{"compound": "Si(100)-(2×1) with one Br on each dimer atom and adsorbed OH", "system": "not dissociated, surface concentration 0.85E14 cm-2", "method": "ωB97M-V//r2SCAN+rVV10", "remark": "not checked against measurements; a bond of the surface opens", "adsorption energy, negative when adsorption is favourable [eV]": -2.59}
{"compound": "DMA on the clean NiO(100) surface", "system": "not dissociated, surface concentration 0.73E14 cm-2", "method": "rev-vdW-DF2//r2SCAN+rVV10", "remark": "not checked against measurements; no Hubbard U", "adsorption energy, negative when adsorption is favourable [eV]": -1.24}
{"compound": "OH on an AlN(0001) slab with 75% as many F as top Al atoms", "system": "not dissociated, surface concentration 1.00E14 cm-2", "method": "RPBE-D3//r2SCAN+rVV10", "remark": "not checked against measurements; the slab has an unscreened polarization field; a bond of the surface opens", "adsorption energy, negative when adsorption is favourable [eV]": -2.09}
{"compound": "acetylacetone (enol) adsorbed on GaN(10-10), with one OH on each top Ga and one H on each top N", "system": "coverage 1.01 per nm², intact", "method": "r2SCAN+rVV10", "remark": "not checked against measurements", "adsorption energy, negative when adsorption is favourable [eV]": -0.77}
{"compound": "NO on Ir(111) with 1.9 hfac nm⁻² preadsorbed", "system": "1.61 nm² cell, hfac: hexafluoroacetylacetonate", "method": "RPBE//rev-vdW-DF2", "remark": "the same calculation in rev-vdW-DF2 missed its lab check on clean surfaces", "surface binding energy of the adsorbate, E_b (negative if bound) [eV]": -1.34}
{"compound": "BF3 adsorbed on fluorinated β-Ga2O3(010), with 2.9 terminal F and 8.7 bridging F per nm²", "system": "coverage 0.73 per nm², intact", "method": "RPBE-D3//r2SCAN+rVV10", "remark": "not checked against measurements; the surface is metastable, as it has a lower form", "adsorption energy, negative when adsorption is favourable [eV]": -0.53}
{"compound": "Ti(CH3)2Cp2 adsorbed on Si-terminated C54-TiSi2(111) precovered with 7.7 CH3 per nm²", "system": "1.82 nm² cell", "method": "optB88-vdW//rev-vdW-DF2", "remark": "the same calculation in rev-vdW-DF2 missed its lab check on clean surfaces; the surface itself rearranges", "surface binding energy of the adsorbate, E_b (negative if bound) [eV]": -0.80, "change in adsorbate binding energy from the clean surface (positive = weakened, negative = strengthened) [eV]": 0.00}
{"compound": "CH₃CHCH₂* on Si-terminated Mo₅Si₃(110)", "method": "optB88-vdW//rev-vdW-DF2", "remark": "the same calculation in rev-vdW-DF2 missed its lab check", "surface binding energy of the adsorbate, E_b (negative if bound) [eV]": -1.39, "formation energy referenced to gas-phase CH₄ and H₂ [eV]": 1.41}
{"compound": "N2O adsorbed on bare TiN(111), ending in Ti", "system": "coverage 1.08 per nm², intact", "method": "rev-vdW-DF2", "remark": "the same calculation in r2SCAN+rVV10 missed its lab check; may include a change of the slab's magnetic state; at best metastable, as a reacted form is lower in r2SCAN+rVV10", "adsorption energy, negative when adsorption is favourable [eV]": -4.07}
{"compound": "aniline adsorbed on α-cristobalite SiO2(101) with 4.9 Cl per nm²", "system": "not dissociated, surface concentration 0.61E14 cm-2", "method": "RPBE-D3//r2SCAN+rVV10", "remark": "not checked against measurements", "adsorption energy, negative when adsorption is favourable [eV]": -0.41}
{"compound": "SiH₃N(CH₃)₂(ads) on TaSi₂(101̄2) (Si-term., 7.9 CH₃O/nm² preadsorbed)", "system": "1.53 nm² surface supercell", "method": "RPBE//rev-vdW-DF2", "remark": "the same calculation in rev-vdW-DF2 missed its lab check on clean surfaces; the surface itself rearranges; the layer rearranges into a lower form than its reference; an adsorbed state may be short-lived; it may split as it lands; the layer has a lower arrangement that the search missed; the search may have missed a lower arrangement of the layer; may include a further rebuilding of the surface", "surface binding energy of the adsorbate, E_b (negative if bound) [eV]": 0.17}
{"compound": "SiH2I2 adsorbed on Si-terminated tetragonal WSi2(112) precovered with 4.0 N(CH3)2 per nm²", "system": "1.24 nm² cell", "method": "optB88-vdW//rev-vdW-DF2", "remark": "the same calculation in rev-vdW-DF2 missed its lab check on clean surfaces", "surface binding energy of the adsorbate, E_b (negative if bound) [eV]": -0.52, "change in adsorbate binding energy from the clean surface (positive = weakened, negative = strengthened) [eV]": 0.18}
{"compound": "CH3CH2OH adsorbed on Mo(110) precovered with 5.3 I per nm²", "system": "1.12 nm² cell", "method": "optB88-vdW//rev-vdW-DF2", "remark": "the same calculation in rev-vdW-DF2 missed its lab check on clean surfaces; the layer rearranges into a higher form than its reference, and a lower one may exist", "surface binding energy of the adsorbate, E_b (negative if bound) [eV]": -0.85, "change in adsorbate binding energy from the clean surface (positive = weakened, negative = strengthened) [eV]": 0.11}
{"compound": "Ge(100)-(2×1) with one H on each dimer atom and adsorbed W(CO)₆", "system": "not dissociated, surface concentration 0.78E14 cm-2", "method": "ωB97M-V//r2SCAN+rVV10", "remark": "not checked against measurements", "adsorption energy, negative when adsorption is favourable [eV]": -0.54}
{"compound": "EtOH adsorbed on bare amorphous HfO2", "system": "not dissociated, surface concentration 0.84E14 cm-2", "method": "ωB97M-V//r2SCAN+rVV10", "remark": "not checked against measurements; one small patch, and a learned potential made the glass; at best metastable, as a reacted form is lower in r2SCAN+rVV10", "adsorption energy, negative when adsorption is favourable [eV]": -1.97}
{"compound": "adsorbed CH₃CH(CH₃)OH on Me-amd-precovered (2.5 nm⁻²) Rh(111)", "system": "1.57 nm² cell, Me-amd: N,N'-dimethylacetamidinate", "method": "RPBE//rev-vdW-DF2", "remark": "the same calculation in rev-vdW-DF2 missed its lab check on clean surfaces", "surface binding energy of the adsorbate, E_b (negative if bound) [eV]": 0.37}